Computed values

- ZnBeSe$_{2}$ (#8): r2SCAN elastic tensor component C$_{46}$ 9.8 GPa
- CaIn$_{5}$ (#71): r2SCAN real part ε$_{1}$ of the complex permittivity for 633 nm light -31, imaginary relative permittivity (2nk) at 633 nm 18
- CaMoF$_{6}$ (#148): HSE06 calculated minimum direct band gap 2.37 eV
- C12H8F2N2O2 (P-1): r2SCAN+rVV10 ΔE$_{hull}$ 281 meV atom⁻¹, E$_{coh}$ 5.26 eV/atom, calculated density 1.67 g/cc
- CaRhPdGe$_{2}$ (#119): r2SCAN average Bader volume per Ca atom 13.6 Å3, average Bader volume per Rh atom 20.1 Å3, average Bader volume per Pd atom 19.6 Å3, average Bader volume per Ge atom 18.8 Å3
- Y$_{4}$Sb$_{3}$Se (#65): r2SCAN+rVV10 Y–Se nearest-neighbor distance 3.01 Å, Y–Sb nearest-neighbor distance 3.04 Å
- Ba$_{2}$Pt$_{3}$AuIn$_{4}$ (#115): r2SCAN E$_{form}$ -0.76 eV/atom
- BiCuIrO$_{5}$ (#2): r2SCAN+U average Bader charge of Bi 2.02 e, average Bader charge of Cu 1.20 e, average Bader charge of Ir 1.97 e, average Bader charge of O -1.04 e
- C$_{3}$H$_{5}$N$_{5}$ (#14): r2SCAN+rVV10 shear modulus 6.1 GPa, modulus of elasticity in tension 16.3 GPa, Poisson's ratio 0.33, calculated density 1.65 g/cc, bulk modulus −V(∂P/∂V) 14.5 GPa, universal elastic anisotropy index 7.5
- CaY3Sb4 (P2/c), 121Sb Mössbauer spectrum: r2SCAN+rVV10 ⟨δ⟩ relative to InSb 1.12 mm/s
- V$_{5}$Mn$_{4}$Ru (#123): r2SCAN E$_{form}$ -0.24 eV/atom
- C4H8AgNO2S (P212121): r2SCAN+rVV10 number of electrons in occupied 4d states per Ag atom 9.8, Ag 4d-band center vs. VBM (occupied states) -2.33 eV, number of electrons in occupied 2p states per C atom 2.6, C 2p-band center vs. VBM (occupied states) -6.11 eV, number of electrons in occupied 2p states per O atom 4.7, O 2p-band center vs. VBM (occupied states) -4.05 eV
- Zr$_{2}$CoPdZn (#11): r2SCAN average Bader charge of Zr 1.49 e, average Bader charge of Co -1.23 e, average Bader charge of Pd -1.56 e, average Bader charge of Zn -0.19 e
- NiIrVS$_{4}$ (#74): r2SCAN ω$_{p}$ 1.94 eV, Fermi velocity v$_{F}$ (rms) 2.11 ×10⁵ m/s, ρ$_{0}$ × λ 29.9 ×10⁻¹⁶ Ω m², smallest principal plasma frequency 1.86 eV, Drude plasma energy (maximum over directions) 2.04 eV, ρ × λ (best axis) 28.5 ×10⁻¹⁶ Ω m²
- MnTa$_{2}$S$_{6}$ (#12): HSE06 calculated minimum direct band gap 0.62 eV, calculated E$_{g}$ (with SOC) 0.51 eV
- NaLaCu$_{2}$F$_{8}$ (#97): HSE06 calculated band gap E$_{g}$ 5.53 eV
- Ca$_{3}$InN (#221): r2SCAN average Bader volume per Ca atom 15.0 Å3, average Bader volume per In atom 53.2 Å3, average Bader volume per N atom 21.2 Å3
- ordered Ta$_{0.75}$Nb$_{0.25}$Mo$_{2}$ (#71): r2SCAN imaginary part of the interband dielectric function at 0.5 eV 45, imaginary part of the interband dielectric function at 0.75 eV 40, imaginary part of the interband dielectric function at 1 eV 44, imaginary part of the interband dielectric function at 1.25 eV 36, imaginary part of the interband dielectric function at 1.5 eV 31, imaginary part of the interband dielectric function at 2 eV 24
- BaCu2Ge3O9·H2O (Cmcm): r2SCAN dE_g/dP 10.0 meV/GPa, calculated bandgap volume deformation potential α$_{V}$ -0.92 eV, calculated derivative of the smallest direct gap with respect to ln V 3.05 eV, slope of ln(magnetic moment) vs. ln(volume) 0.05, bulk modulus −V(∂P/∂V) 92.3 GPa
- CaOBr$_{2}$ (#8): r2SCAN electron effective mass along a direction 7° from [101] 0.28 m0, electron effective mass along b 1.6 m0, electron effective mass along a direction 15° from [10$\bar{1}$] 4.3 m0
- HfPt6Sn (P4/mmm): r2SCAN average Bader volume per Hf atom 11.2 Å3, average Bader volume per Pt atom 17.4 Å3, average Bader volume per Sn atom 13.9 Å3
- La$_{2}$PdPtSi$_{4}$ (#38): r2SCAN La-5d N(E$_{F}$) per eV per La atom 0.46, La-4f N(E$_{F}$) per eV per La atom 0.086, Pd-4d N(E$_{F}$) per eV per Pd atom 0.19, Pt-5d N(E$_{F}$) per eV per Pt atom 0.18, Si-3p N(E$_{F}$) per eV per Si atom 0.25
- C$_{17}$H$_{11}$NO (#7): r2SCAN+rVV10 ΔE$_{hull}$ 239 meV atom⁻¹, E$_{coh}$ 5.46 eV/atom, calculated density 1.43 g/cc
- Mg$_{2}$TiO$_{4}$ (magnesium orthotitanate) (#55): r2SCAN energy offset between the first and second valence bands 0.17 eV
- GdCrPoO6 (P-31c): r2SCAN largest sphere-integrated spin magnetic moment 6.87 μB, energy of the lowest competing magnetic order relative to the lowest altermagnetic order -35 meV per magnetic atom
- CsNaTiS$_{3}$ (#15): r2SCAN+rVV10 average Bader volume per Cs atom 36.8 Å3, average Bader volume per Na atom 9.4 Å3, average Bader volume per Ti atom 9.7 Å3, average Bader volume per S atom 33.5 Å3
- Pu$_{2}$Cl$_{3}$F (#12): HSE06 calculated minimum direct band gap 0.26 eV
- La$_{2}$TaIr$_{3}$ (#166), Mössbauer signal from 193Ir nuclei: r2SCAN Ir IS vs. Ir metal 1.24 mm/s
- Ba3Au2In4 (C2/m): r2SCAN number of electrons in occupied 5p states per In atom 2.5, occupied In 5p band centre relative to E$_{F}$ -1.72 eV
- Lu$_{2}$Ge$_{2}$O$_{7}$ (lutetium pyrogermanate) (#2): r2SCAN number of electrons in occupied 5d states per Lu atom 1.1, Lu 5d-band center vs. VBM (occupied states) -2.80 eV, number of electrons in occupied 4f states per Lu atom 14, Lu 4f-band center vs. VBM (occupied states) -1.73 eV, number of electrons in occupied 4s states per Ge atom 0.5, Ge 4s-band center vs. VBM (occupied states) -6.82 eV
- Ba4I2SeTe (P2/m, no. 10): r2SCAN+rVV10 number of electrons in occupied 4p states per Se atom 5.4, occupied Se 4p band centre relative to E$_{F}$ -3.89 eV, number of electrons in occupied 5p states per I atom 5.7, occupied I 5p band centre relative to E$_{F}$ -5.60 eV
- Sr$_{2}$ThHfP$_{4}$ (#10): r2SCAN+rVV10 threshold photon energy ħω_ib for interband absorption 0.38 eV, α$_{s}$ (opaque sample) 63 %, visible transmittance T$_{vis}$ at a film thickness of 10 nm 37 %, width of the energy range where the principal components of Re ε differ in sign 0.00 eV, ⟨ε$_{2}$^inter⟩ (800–2500 nm) 6.4